Simulation summary

cadmium tin phosphide (110)/cadmium germanium arsenide (110) heterojunction by r²SCAN+rVV10 with dielectric-dependent hybrid r²SCAN band edges (remark: not checked against measurements) -> band offset VBM(CdSnP2) − VBM(CdGeAs2) -0.37 eV, band offset CBM(CdSnP2) − CBM(CdGeAs2) 0.47 eV
bismuth trifluoride (100)/lead sulfide (111) heterojunction by r²SCAN+rVV10 with HSE06 band edges -> band offset VBM(BiF3) − VBM(PbS) -3.48 eV
zinc silicon arsenide (110)/gallium phosphide (110) heterojunction by HSE06 (remark: not checked against measurements) -> band offset VBM(ZnSiAs2) − VBM(GaP) 0.38 eV, band offset CBM(ZnSiAs2) − CBM(GaP) -0.14 eV
zinc tin antimonide (100)/copper indium telluride (001) heterojunction, lattice match 2 by HSE06 (remark: not checked against measurements) -> band offset VBM(ZnSnSb2) − VBM(CuInTe2) 0.08 eV, band offset CBM(ZnSnSb2) − CBM(CuInTe2) -0.39 eV
thorium oxytelluride (001)/barium zincate (01-12) heterojunction by r²SCAN+rVV10 with HSE06 band edges -> band offset VBM(ThOTe) − VBM(BaZnO2) 2.65 eV, band offset CBM(ThOTe) − CBM(BaZnO2) -0.79 eV
copper(I) bromide (110)/zinc tin phosphide (110) heterojunction by r²SCAN+rVV10 (remark: not checked against measurements) -> band offset VBM(CuBr) − VBM(ZnSnP2) 0.47 eV, band offset CBM(CuBr) − CBM(ZnSnP2) 0.05 eV
R-3m CsICl2(01-12) on P212121 BaGeO3(001) by r²SCAN+rVV10 with HSE06 band edges -> band offset VBM(CsICl2) − VBM(BaGeO3) 0.71 eV, band offset CBM(CsICl2) − CBM(BaGeO3) -1.59 eV
GST(0001)/lanthanum oxyselenide (0001) heterojunction by r²SCAN+rVV10 with HSE06 band edges -> band offset VBM(Ge2Sb2Te5) − VBM(La2O2Se) 0.49 eV, band offset CBM(Ge2Sb2Te5) − CBM(La2O2Se) -2.44 eV
silica(110) [I-42d]/thallium tetrafluoroaluminate (001) heterojunction by r²SCAN+rVV10 with HSE06 band edges -> band offset VBM(SiO2) − VBM(TlAlF4) -0.98 eV, band offset CBM(SiO2) − CBM(TlAlF4) 1.58 eV
MgO2H2(0001)/silicon carbide (111)B [F-43m] heterojunction by r²SCAN+rVV10 with HSE06 band edges -> band offset VBM(MgO2H2) − VBM(SiC) -4.09 eV, band offset CBM(MgO2H2) − CBM(SiC) 0.23 eV
SrZn2P2(0001)/aluminum arsenide (111)A heterojunction by r²SCAN+rVV10 with HSE06 band edges -> band offset VBM(SrZn2P2) − VBM(AlAs) 0.16 eV, band offset CBM(SrZn2P2) − CBM(AlAs) -0.37 eV
C2/m Zn2V2O7(021) on Pnma GeSe(001) by r²SCAN+rVV10 with HSE06 band edges -> band offset VBM(Zn2V2O7) − VBM(GeSe) -3.19 eV, band offset CBM(Zn2V2O7) − CBM(GeSe) -1.07 eV